Simulation summary

formula & case & theory & remark & result \\
\hline
elementary step CHCHCCH$_{2}$O* + * → CCHCCH$_{2}$O* + H* on Ru(10-11) & - & RPBE//rev-vdW-DF2 & - & E$_{TS}$ − E$_{IS}$, with the adsorbed reactant as initial state 0.76 eV \\
the reaction MoCl2* → MoCl* + Cl* on Mo(110) precovered with 7.1 N per nm² & 1.12 nm² cell & rev-vdW-DF2 & this method missed its lab check on clean surfaces' barriers; the layer rearranges into a higher form than its reference, and a lower one may exist; the saddle has no imaginary mode on a rigid slab & E$_{TS}$ − E$_{IS}$, with the adsorbed reactant as initial state 0.01 eV; transition-state energy relative to the separately adsorbed products 0.25 eV \\